DFT results

NH on Rh(100), surface cell area 1.16 nm² | rev-vdW-DF2 (remark: the surface itself rearranges) | WF at 12.0 per nm²: 2.63 eV | average Bader charge per adsorbate at a coverage of 12.0 nm⁻²: -0.54 e | WF at 13.8 per nm²: 2.33 eV | average Bader charge per adsorbate at a coverage of 13.8 nm⁻²: -0.54 e